{"formula": "trigonal CNNbZr", "sg": "P3m1", "xc": "PBE", "density of states within about 0.4 eV of the Fermi energy [states/eV per atom]": 0.234, "Hill-averaged shear modulus G_H [GPa]": 148.3, "Young's modulus E in the Hill approximation [GPa]": 374.6, "C11 [GPa]": 499.7, "C12 [GPa]": 155.2, "C13 [GPa]": 129.1}
{"formula": "rhombohedral Bi2GeTe4", "sg": "R3m", "case": "atomically thin sheet, 1-layer", "xc": "r2SCAN", "remark": "doubtful", "E_vac − E_CBM [eV]": 4.11}
{"formula": "monoclinic Cd3Mn2Te5", "sg": "Cm", "xc": "PBE", "a-axis lattice constant [angstrom]": 8.004, "length of lattice vector b [angstrom]": 4.621, "c [angstrom]": 18.91}
{"formula": "TaCu", "sg": "R-3m", "xc": "PBEsol", "density of states within about 0.2 eV of the Fermi energy [states/eV per atom]": 0.757, "average v_F [10⁵ m/s]": 5.412}
{"formula": "B2 AgLi", "case": "(110) surface, film thickness 9.0 Å", "xc": "rSCAN", "density of states within about 0.2 eV of the Fermi energy [states/eV per atom]": 0.307}
{"formula": "Ge3Sn3N8", "sg": "P-6", "xc": "rev-vdW-DF2", "remark": "doubtful", "harmonic mean of the directional hole effective masses [m0]": 2.262}
{"formula": "InGaTe2", "sg": "R-3m", "xc": "PBE", "atomic volume [Å^3/atom]": 28.5}
{"formula": "Ga2O3", "case": "(100) surface slab, thickness t ≈ 12 Å", "xc": "PBE", "computed minimum direct band gap [eV]": 2.310}